Simulation summary

r2SCAN predicts that AlAs (space group F-43m) (compressive loading in the [110] direction, uniaxial stress state) has a tensile modulus at low strain of 118 GPa.
r2SCAN gives CoAl (space group Pm-3m) (in compression along [111], other stresses relaxed) a tensile modulus at low strain of 388 GPa.
r2SCAN gives Ni3Si (space group Pm-3m) (ordered fcc (L1_2), tensile axis ∥ [100], σij = 0 except for the axial component) a tensile modulus at low strain of 234 GPa.
r2SCAN predicts that VN (space group Fm-3m) (under uniaxial tension along [111], all other stress components relaxed) (remark: in r2SCAN the structure is unstable, or nearly so, even before it's strained) has a tensile modulus at low strain of 389 GPa.
PBEsol gives Ni3Al (space group Pm-3m) (ordered fcc (L1_2), tensile axis ∥ [100], σij = 0 except for the axial component) a tensile modulus at low strain of 145 GPa.
r2SCAN predicts that Ga2O3 (space group R-3c) (corundum phase, under uniaxial tensile stress in the [2-1-10] direction) has a tensile modulus at low strain of 301 GPa.
r2SCAN+rVV10 gives SnS2 (space group P-3m1) (1T phase, [2-1-10] uniaxial tensile loading, remaining stresses relaxed to zero) a tensile modulus at low strain of 123 GPa.